First-principles data

[rev-vdW-DF2] PF3 on Al/Ni-terminated NiAl(110) in the presence of preadsorbed Al(CH3) (4.9 × 10¹⁴ cm⁻²), 1.64 nm² cell: d_min(P–Ni), adsorbate P to surface Ni = 2.07 Å, longest F-P bond length in the adsorbate = 1.60 Å